At the HSE level, a zinc-on-zirconium substitution in Co2ZrSi2 in I4/mmm, No. 139 (1 in 5) shows a substitution energy of 3.9 eV. At the GGA-PBEsol level, a cadmium-on-copper substitution in delafossite YCuO2 in R-3m, No. 166 (1 in 7) shows a substitution energy of 1.0 eV.